First-principles data

According to DFT (r2SCAN), the W_Mo defect in 2H-MoS2 (space group P63/mmc, No. 194) (2H polytype, experimental lattice constants, charge state 0) (remark: such values missed their lab check, which had only other elements) has an initial-state S 2p binding-energy shift from the perfect crystal (mean over 6 atoms 2.4 Å from the defect's centre) of 0.01 eV, an initial-state Mo 3d binding-energy shift from the perfect crystal (mean over 6 atoms 3.2 Å from the defect's centre) of -0.01 eV and an initial-state S 2p binding-energy shift from the perfect crystal (mean over 3 atoms 4.0 Å from the defect's centre) of 0.00 eV.